compound, space group, system, measured, theory, remark, result
monoclinic NbO₆SnTa, "Cm, no. 8", (203̄) slab, -, r2SCAN, -, E_surf 0.51 J m⁻²
trigonal Zr₂CH, "P3m1, no. 156", non-spin-polarized, -, r2SCAN, -, formation enthalpy -0.81 eV/atom
monoclinic Mg₂SSe₂Zn, "Cc, no. 9", -, -, r²SCAN+rVV10, -, magnetization M 0.00 Bohr magnetons per atom
monoclinic Al₁₁LaMn, "C2/m, no. 12", (001) slab, -, r2SCAN, "on the Al side of (001), next to Al", dissociation barrier of adsorbed NH₃ (r2SCAN) 0.86 eV; dissociative chemisorption energy of NH₃ with fragments on neighbouring sites at the r²SCAN level -0.96 eV; TS energy for NH₃ bond scission calculated with the r2SCAN meta-GGA -0.054 eV
X2-O₅Sc₂Si, -, (110) slab, -, r2SCAN, -, E_surf 1.17 J m⁻²
trigonal Fe₂Zn, "P3̄m1, no. 164", -, -, r2SCAN, -, formation energy E_f of the most favorable swap defect between two different elements -0.18 eV
Ni₂O₄Si spinel, -, -, density = 5.35 g/cm³ (spinel), HSE06, -, calculated minimum direct band gap 4.98 eV; theoretical density 5.34 g/cc; formation energy ΔEcp relative to the most competing phases 17 meV atom⁻¹
Zr3AgN, Cmcm, -, -, "r²SCAN, harmonic", -, "lowest Γ-point optical phonon frequency (r2SCAN, negative if imaginary) 89 cm^-1; highest q = 0 phonon frequency from the analytic part of the r2SCAN dynamical matrix 526 cm^-1; r2SCAN minimum phonon frequency ω_min over cell-doubling modes (< 0 if imaginary) 52 cm^-1; largest-magnitude imaginary frequency in the r2SCAN phonon spectrum (shown as negative, 0 if none) 0 cm^-1; r²SCAN maximum phonon frequency ω_max 531 cm^-1; average phonon frequency (r2SCAN) 218 cm^-1"